First-principles data

According to r2SCAN+rVV10, CdZn2(CN2)3 (space group F222) has a net magnetic moment μ of 0.00 Bohr magnetons per atom.

According to r²SCAN, a (100)-oriented surface of monoclinic IrLa4O7 (space group C2/m) has a surface energy per unit area of 1.03 J/m2.

According to DD-r2SCANH with spin-orbit coupling, orthorhombic ZnMg2F6 (space group Cmmm) has a DD-r²SCANH E_g(min. direct) − E_g(fundamental) of 0.40 eV.

According to r2SCAN+rVV10, hexagonal MoWTe4 (space group P-6m2) (temperature: 300) has a maximum directional lattice thermal conductivity at 300 K from the Boltzmann transport equation with r2SCAN of 25.52 W m-1 K-1, a Tr(κ_L)/3 of the isotopically pure material at 300 K (BTE, r2SCAN functional) of 18.46 W m-1 K-1, a four-phonon contribution to the total scattering rate of heat-carrying phonons at 300 K (BTE, r2SCAN) of 3.0 %, a Λ at κ_cum/κ_L = 0.5 (r2SCAN phonon BTE, 300 K) of 111.5 nm, a lattice thermal conductivity κ_a at 300 K from r2SCAN BTE calculations of 25.52 W m-1 K-1 and a κ_L along b at 300 K (r2SCAN, phonon BTE) of 25.52 W m-1 K-1.

According to r²SCAN, monoclinic GaMgSiN3 (space group Cc) has a low-frequency dielectric constant of 8.9.

According to r²SCAN, a (100)-oriented surface of cubic magnesium chloride (space group Fd-3m) has a valence band maximum below the vacuum level of 7.50 eV.

According to r2SCAN+rVV10, a (10-10)-oriented surface of rhombohedral SnIn22ZnO32 (space group R3m) (remark: perhaps lowered by a distortion) has a surface energy per unit area of 0.85 J/m2.

At the r2SCAN+U level, tetragonal FeMn2O3 (space group I-4m2) shows a ρ of 4.57 g/cm³.

At the perturbation theory (r2SCAN) level, rhombohedral Sc2CuAgTe4 (space group R3m) (temperature: 900, bands: hse06, carriers: electrons, doping: 19) shows an electronic dielectric constant supplied to AMSET of 12.0.

According to TASK, orthorhombic PdK2P2 (space group Cmcm) has a computed difference between the minimum direct gap and the fundamental gap with the TASK functional of 0.11 eV.

According to r²SCAN, a (111)-oriented surface of cubic RhNiY2 (space group Fm-3m) (spin polarization neglected) has a vacuum work function of 3.05 eV.

At the r²SCAN level, orthorhombic magnesium bismuthate (space group Pbcn) shows a mean atomic volume of 12.5 Å³ per atom.

According to r2SCAN+rVV10, tetragonal PrNaS2 (space group P4/mmm) has an enthalpy of formation of -1.99 eV atom⁻¹.

According to r²SCAN, orthorhombic Be2GeSiN4 (space group C2221) has a ρ of 3.98 g/cm³, an E_compound − E_competing phases of 40 meV atom⁻¹ and an E_coh per atom of 5.45 eV atom⁻¹.

At the r2SCAN+D4 level, orthorhombic La2HPO2 (space group Cmcm) shows a mean atomic volume of 17.4 Å³ per atom.

At the HSE06 level, tetragonal NbSnGaO6 (space group P-421m) shows a computed smallest direct band-gap energy E_g,dir of 3.90 eV, a ρ of 6.22 g/cm³ and an E_compound − E_competing phases of 57 meV atom⁻¹.